Calculated properties

With TASK on r2SCAN geometries, we obtain for ZnTe (space group F-43m) doped with 5.6×10²⁰ cm⁻³ Ga occupying 3.12% of the Zn sublattice (periodic array of neutral dopants, at the undoped r2SCAN+rVV10 lattice, no spin-orbit coupling) (remark: not checked against measurements) a change in VBM energy due to doping, with the host atom cores as reference of -0.015 eV, a valence-band-edge spectral weight after doping of 100 %, a gallium character of the valence band edge of 0.2 % and a valence band edge spin splitting (minority minus majority) of 0.013 eV.
With r2SCAN+rVV10, we obtain for the reaction H2O → OH* + H* (dissociative adsorption) on Ge(100)-p(2×2) with tilted dimers and no adsorbates (1.28 nm² cell) a ZPE correction to the activation barrier, relative to the adsorbed state of -0.16 eV, a ZPE correction to the transition state energy, referenced to the separated reactants of -0.07 eV, a zero-point vibrational contribution to ΔE_ads in the pre-reaction state of 0.09 eV and a zero-point energy correction to the reaction energy from the separated reactants to the product of -0.02 eV.
Calculations on tetragonal P42/nmc Hf0.5Zr0.5O2 with Ti substituting 12.5% of the cations (clamped to the polar phase's (001) plane at -2% biaxial strain, in its own lowest orientation, one quasi-random Hf14Zr14Ti4O64 cell) with r2SCAN+rVV10 (remark: the tetragonal cell is distorted, and is tetragonal only on average) yield an effective coordination of Ti atoms of 4.8, an average bond length lav of Ti of 1.908 Å, an effective coordination of Hf atoms of 6.2, an average bond length lav of Hf of 2.104 Å, an effective coordination of Zr atoms of 6.6 and an average bond length lav of Zr of 2.136 Å.
Calculations on a-InGaZnO (In:Ga:Zn = 2:3:1) with one O atom replaced by Cl (mean over sites) with DD-PBE0 (remark: a learned potential made the glass; not checked against measurements; a lower hop is often missed; one hop doesn't show how mobile it is; the sites that gave a value needn't be typical) yield a minimum Cl jump barrier, charge state +1 of 1.29 eV.
Calculations on the band of the bend of CH bonded to two C and Ru (mixed with the C-C stretch of CH bonded to two C and Ru; the 4th highest in wavenumber of 5 such; 2 modes per cell) at the reacting site before the step O-Ru(C5H5)* + H2O + H2O → O-Ru(OH)* + CpH + H2O (earlier: RuCp2 binds at O-H and loses Cp as CpH) on α-cristobalite SiO2(101) with 4.9 single silanols per nm² (1.6 nm² cell) with r2SCAN+rVV10 (remark: such values missed their lab check in r2SCAN+rVV10) yield an intensity-weighted average harmonic wavenumber of 990 cm-1 and a harmonic freq. (deuterated, H → D) of 767 cm-1.
Calculations on fluorinated anatase TiO2(101), with 5.2 terminal F and 5.2 bridging F per nm², after adsorbing 1.7 HF per nm² (1.16 nm² cell) with r2SCAN+rVV10 (remark: a rebuilt layer, which a real surface needn't reach; from a provisional projection) yield a bond-averaged H-O ICOHP for added H atoms with O coordination number 1 of -9.16 eV and a mean BO(H–O) by ICOBI, added H bonded to 1 O of 0.76.
With HSE06 on r2SCAN geometries, we obtain for a Zn atom (bonded to 4 O; 2.38 Å from the defect) at an O vacancy holding two H (charge +2; as one H on metal and a hydroxyl; the missing O was bonded to 2 Ga and 1 Zn; nearest metals Ga at 1.8 Å, Zn at 2.2 Å, Ga at 2.9 Å, Zn at 3.1 Å and Ga at 3.2 Å) in amorphous Ga-Zn-O with Ga:Zn = 1:1 (remark: such values missed their lab check; a learned potential made the glass) an electric quadrupole interaction constant C_Q(⁶⁷Zn) of 17.6 MHz.
With rev-vdW-DF2, we obtain for H loss from SiH2I2* to give SiHI2* and H* on the Si-terminated (10-12) facet of TaSi2 already carrying 15.7 F adatoms per nm² (1.53 nm² cell) (remark: this method missed its lab check on clean surfaces' barriers; the surface itself rearranges; it may split as it lands; the layer has a lower arrangement that the search missed; the layer rearranges into a lower form than its reference; the search may have missed a lower arrangement of the layer; may include a further rebuilding of the surface) an activation energy from the adsorbed reactant of 1.18 eV.
Calculations on a pair made of a F interstitial and a Mn substitutional on Ga (F_i–Mn_Ga) in wurtzite gallium(III) nitride in P63mc, hexagonal (charge +2, spin 1/2, about Cs symmetry, nucleus: Ga with 4 N at 1.93 to 2.04 Å, 3.24 Å from the atom with the most spin, mean of 2 alike) with r2SCAN on HSE06 geometries (remark: may be spin-contaminated; the isotropic part lacks core polarization; in a test radical the isotropic part was over 25% off the all-electron value) yield a gallium-69 contact hyperfine constant of 45.3 MHz and a dipolar hyperfine coupling T(⁶⁹Ga) (A∥ = A_iso + 2T) of 2.19 MHz.
With HSE06, we obtain for a pair made of a Ta substitutional on Hf and an Al substitutional on Zr (TaHf–AlZr) in ordered Hf0.5Zr0.5O2 in Pc, monoclinic (polar orthorhombic phase, Hf and Zr in alternate (001) planes, charge +1, spin 1/2, about C1 symmetry, nucleus: Ta with 7 O at 1.93 to 2.22 Å, part of the defect, 3.25 Å from the atom with the most spin) (remark: a lower, rearranged state exists) an integrated spin magnetization in the atom's Voronoi volume of -0.003 electrons, a s-orbital spin population in the atom's PAW sphere of -0.001 electrons and a Nd↑ − Nd↓ in the atom's PAW sphere of -0.003 electrons.
With rev-vdW-DF2, we obtain for an ordered monolayer of the sulfonic acid C18H38O3S (R-SO3H → RSO3* + ½ H2, R = octadecyl) on bare W(110) surface (3.54 molecules per nm², 1 per cell) (remark: this kind of calculation missed its lab check) a d_SAM (top uncoated-surface atom to top adsorbate atom, excl. H) of 17.4 Å.
With RPBE//rev-vdW-DF2, we obtain for the reaction RhF6* → RhF5* + F* on Si-terminated MnP-type RhSi(011) (axes b < a < c) precovered with 7.6 CH3 per nm² (1.58 nm² cell) (remark: the layer rearranges into a higher form than its reference, and a lower one may exist; the search may have missed a lower arrangement of the layer; any barrier to entering the layer is left out) an apparent activation energy relative to the gas-phase reactant of -2.36 eV.